First-principles data

Q: What does DFT (LDA) give for a two-dimensional crystal of BaRh2F12 (space group No. 2) (1 ML)?
A: The largest atomic spin magnetic moment is 1.070 μB.

Q: What does EAM (force field) give for Fe2Co2Pd (space group No. 139) (remark: without LO-TO splitting)?
A: The ω_max(Γ) is 284 1/cm.

Measurements on Bi2Se2Te (R-3m) find a formation enthalpy of -128 kJ/mol.
Q: What does optB88-vdW give for Bi2Se2Te (space group Immm) (remark: doubtful: it includes the strain energy of another functional's geometry)?
A: The formation energy from the elements is -0.20 eV/atom.

Task: estimate the DFT-PBEsol result for the (10-10) surface of BaRuV2O8 (space group P-3m1) (4.8 Å film).
Answer: E_vac − EF 4.64 eV